[r2SCAN meta-GGA] a-InGaZnO₄ obtained at a quenching rate of 3 K ps⁻¹, Zn atom (bonded to 5 O; 2.87 Å from the defect) at interstitial H (charge -1; as H on metal; nearest metals In at 1.8 Å, Ga at 2.7 Å, Zn at 2.9 Å, Ga at 2.9 Å and In at 2.9 Å) (remark: such values missed their lab check; a learned potential made the glass; usually not the lowest form at this charge; includes a lasting rearrangement of the glass; the sign means little, as η is near 1): quadrupole coupling C_Q of ⁶⁷Zn = -17.9 MHz, field-gradient asymmetry η = 0.91